| Crystal | System | Theory | Remark | Local magnetic moment on the Mo atom in charge state +1, within its PAW sphere [Bohr magnetons] | Local magnetic moment on the Mo atom in charge state 0, within its PAW sphere [Bohr magnetons] | Local magnetic moment on the Mo atom in charge state -1, within its PAW sphere [Bohr magnetons] |
|---|---|---|---|---|---|---|
| rhombohedral perovskite lanthanum aluminium oxide | Mo_Al defect | DFT-r2SCAN | the spin is unsure | 1.55 | 2.29 | 1.60 |